Computed values

atomic H adsorbed on Si-terminated IrSi(011) (axes b < a < c) precovered with 10.2 F per nm², periodic surface cell of 1.57 square nanometres by rev-vdW-DF2 (remark: the surface itself rearranges; the layer rearranges into a lower form than its reference; an adsorbed state may be short-lived; the layer has a lower arrangement that the search missed; the search may have missed a lower arrangement of the layer; may include a further rebuilding of the surface) -> shortest bond from adsorbate H to surface Ir 1.59 Å